DFT results

With r2SCAN meta-GGA, we obtain for the neutral aluminum vacancy in corundum (aluminium oxide) (O-rich limit, 40-atom supercell) (remark: doubtful: it includes the strain energy of another functional's geometry) a defect formation energy of 4.27 eV.
Calculations on the neutral magnesium vacancy in MgScB4 (space group Pmmm) (24-atom simulation cell, with respect to the elemental phases) with DFT (PBE) (remark: doubtful: it includes the strain energy of another functional's geometry) yield a defect formation energy of 2.63 eV.